Simulation summary

[HISS] hexagonal VSe₂ (vanadium(IV) selenide) [P6₃/mmc, #194], neutral vacancy on the Se sublattice (v_Se) (site 2 of 2), 36-atom cell: highest spin magnetic moment among all atomic sites = 1.946 μ_B
[DFT (PBEsol)] Rb4IrO4 [I4/m], (100) surface, 16.3 Å film (remark: not the ground state): highest spin magnetic moment among all atomic sites = 1.247 μ_B
[HSE06 hybrid DFT] monoclinic Zn₃Mo₂O₉ [P2₁/m, #11], Re on the Zn site (Re_Zn) (site 3 of 3), 1 in 6 (remark: doubtful: two programs disagree under PBEsol): highest spin magnetic moment among all atomic sites = 0.609 μ_B
[OFR2] monoclinic MnSn₄Te₂Se₃ [Cm, #8]: highest spin magnetic moment among all atomic sites = 4.352 μ_B
[r2SCAN+rVV10] Rb2Mn3O4 [P-1] (remark: not the ground state): highest spin magnetic moment among all atomic sites = 4.167 μ_B
[r2SCAN+rVV10] 3R-silver indium oxide, Rh on the Ag site (Rh_Ag), 1 in 7 (remark: doubtful: differences from other cells or methods may come from unequal k-meshes, smearings or other settings): highest spin magnetic moment among all atomic sites = 1.427 μ_B
[r2SCAN+D3(BJ)] rhombohedral Hf₃VTe₈ [R3̄m, #166], nanosheet, 1 layer (remark: doubtful): highest spin magnetic moment among all atomic sites = 1.921 μ_B
[HSE06 hybrid DFT] KV2Cl6 [P-31m]: highest spin magnetic moment among all atomic sites = 2.316 μ_B
[vdW-DF-cx] MgVO3 [Cmcm]: highest spin magnetic moment among all atomic sites = 0.980 μ_B
[HISS] NaMn3O6 [C2/m], (010) surface, 12.6 Å film: highest spin magnetic moment among all atomic sites = 3.360 μ_B
[vdW-DF2] monoclinic Ga₇P₄As₂Sb [Cm, #8], neutral vacancy on the Ga sublattice (V_Ga) (site 7 of 7), 42-atom cell: highest spin magnetic moment among all atomic sites = 0.147 μ_B
[HSEsol] tetragonal AgNi₂VS₄ [P4̄2m, #111]: highest spin magnetic moment among all atomic sites = 0.928 μ_B